First-principles data

| Compound | Case | Method | Remark | Result |
|---|---|---|---|---|
| α-cristobalite SiO2(101) slab bearing 4.9 single silanols (≡Si-OH) per square nanometer of surface | band of the bend of OH bonded to Si and Zr (mixed with the Si-O stretch of OH bonded to Si; one mode per cell) at the reacting site before the step Zr-O-H* + Hf(NMe2)4 → Zr-O-Hf(NMe2)3* + HNMe2 (earlier: ZrCl4 binds at O-H and loses Cl as HCl, then H2O replaces the grafted group's Cl with OH, releasing HCl (three times)), 1.6 nm² supercell | DFT (PBEsol) | not checked against measurements | infrared band strength per cell for out-of-plane polarisation 38 km/mol |
| second intermediate in the aqueous cleavage of the Si-Si bond of SiF3-SiH(SiH3)2 (a cluster model of silicon) by HF | 3 further explicit waters, etchant at 1 mol/L, associative path; at this point: with the bond broken and a new group on the center | B3LYP-D4/C-PCM | - | Si–Si distance to the leaving group 3.769 Å |
| parallel bilayer of CdI2-type ZnCl2 on GaS sliding from AbbA BcA to AbbA CaB stacking | sites labeled bottom to top, uppercase for anions and lowercase for cations, strained to the same lattice parameter | optB86b-vdW | not checked against measurements; this method probably binds layers somewhat too strongly | interlayer binding energy (in AbbA BcA stacking) 17.73 meV/Å²; sliding energy barrier out of the AbbA BcA stacking 11.44 meV per unit cell; sliding barrier per area (out of AbbA BcA stacking) 1.034 meV/Å²; sliding barrier out of AbbA CaB stacking 11.01 meV per unit cell |
| aqueous [Sr(C3H2O4)(OH)(H2O)5]⁻ | roughly dodecahedral, singlet, ligand bound by 2 carboxyl O; ligand, in any protonation state: malonate | B3LYP-D4/C-PCM with 12 explicit outer waters | - | average Sr–O bond distance for coordinated carboxy groups 2.701 Å; mean Sr–O(hydroxo) distance 2.539 Å; d_avg(Sr–OH₂) 2.668 Å; nHB donated to outer-shell waters 8; number of solute–outer water hydrogen bonds with the solute as acceptor 9 |
| uncovered β-Ga2O3 (010) surface | ordered monolayer of the alcohol C12H26O (R-OH → RO* + H*, R = dodecyl, H* on a surface anion), 4.37 molecules per square nanometre, with 3 in the computational cell | rev-vdW-DF2 | this kind of calculation missed its lab check; such tilts were far too large | average chain tilt angle with respect to the surface normal 39.7 degrees |
| inward diffusion of H at hexagonal MoSi2(10-11) terminated by Si | H adlayer of 9.8 atoms nm⁻² (7 per cell), least tightly bound atom moving from its most stable site on the surface into the most stable site in the top 2.15 Å, others staying on the surface, no tunneling | BEEF-vdW + harmonic transition-state theory on rescaled rev-vdW-DF2 geometries and vibrations | not checked against measurements | log₁₀ rate constant (s⁻¹) at 200 °C -0.9; log₁₀ rate constant (s⁻¹) at 300 °C 1.5; log₁₀ rate constant (s⁻¹) at 400 °C 3.2 |
| the gas-phase ligand exchange HfH2I2 + AlH3 → HfH3I + AlH2I | - | PW6B95-D3(BJ)//ωB97X-D3(BJ) | not checked against measurements | molar reaction enthalpy ΔrH at T = 298 K 53.0 kJ/mol |
| interstitial H near the interface of HfO2 on Ge(001) | 3.9 Å into the Ge from interface 1, the upper (001) face of Ge against HfO2, bonded to 1 Ge at charge +1, bonded to 1 Ge at charge -1 | HISS | one site in one model; one charge is only metastable; includes a wider rearrangement of the stack; not converged with the cell's size; its depth differs with its charge; the same calculation in HSE06 missed its lab check | +1/0 CTL with respect to the VBM of Ge 3.10 eV; +1/-1 CTL with respect to the VBM of Ge 1.89 eV |